Simulation summary

TbAuGe (space group P63mc, No. 186) by r2SCAN -> Ge-site V_zz 3.20 ×10²¹ V/m², asymmetry parameter of the electric field gradient at Ge 0.00, Ge quadrupolar coupling constant C_Q (absolute value) 15.2 MHz, highest nuclear quadrupole resonance frequency of germanium 2.53 MHz
PbTaS2 (space group P63/mmc) by r2SCAN -> Pb-site V_zz 44.4 ×10²¹ V/m², asymmetry parameter of the electric field gradient at Pb 0.00, Ta-site V_zz -9.86 ×10²¹ V/m², asymmetry parameter of the electric field gradient at Ta 0.00, Ta quadrupolar coupling constant C_Q (absolute value) 756 MHz, highest nuclear quadrupole resonance frequency of tantalum 162 MHz
LaNi2Zn4 (space group P42/mnm) by r2SCAN -> La-site V_zz -10.7 ×10²¹ V/m², asymmetry parameter of the electric field gradient at La 0.77, La quadrupolar coupling constant C_Q (absolute value) 53.1 MHz, highest nuclear quadrupole resonance frequency of lanthanum 10.7 MHz, Ni-site V_zz 6.73 ×10²¹ V/m², asymmetry parameter of the electric field gradient at Ni 0.00
La6CoCl11 (space group P42/n, No. 86) by r2SCAN+rVV10 -> Co-site V_zz 21.8 ×10²¹ V/m², asymmetry parameter of the electric field gradient at Co 0.14, Co quadrupolar coupling constant C_Q (absolute value) 221 MHz, highest nuclear quadrupole resonance frequency of cobalt 47.3 MHz
Ca10VO4(PO4)5F2 (space group Pm) by r2SCAN -> V-site V_zz -2.73 ×10²¹ V/m², asymmetry parameter of the electric field gradient at V 0.47, V quadrupolar coupling constant C_Q (absolute value) 3.43 MHz, highest nuclear quadrupole resonance frequency of vanadium 0.718 MHz
K4NaNi3F12 (space group Im-3m, No. 229) by r2SCAN+U -> K-site V_zz -0.17 ×10²¹ V/m², asymmetry parameter of the electric field gradient at K 0.51, K quadrupolar coupling constant C_Q (absolute value) 0.251 MHz, highest nuclear quadrupole resonance frequency of potassium 0.131 MHz, Na-site V_zz 0.29 ×10²¹ V/m², asymmetry parameter of the electric field gradient at Na 0.00
Y3GeO7 (space group C2221, No. 20) by r2SCAN -> Ge-site V_zz 4.34 ×10²¹ V/m², asymmetry parameter of the electric field gradient at Ge 0.84, Ge quadrupolar coupling constant C_Q (absolute value) 20.6 MHz, highest nuclear quadrupole resonance frequency of germanium 3.22 MHz
BaPtAg2 (space group R3m, No. 160) by r2SCAN -> Ba-site V_zz -11.3 ×10²¹ V/m², asymmetry parameter of the electric field gradient at Ba 0.00, Ba quadrupolar coupling constant C_Q (absolute value) 64.5 MHz, highest nuclear quadrupole resonance frequency of barium 32.3 MHz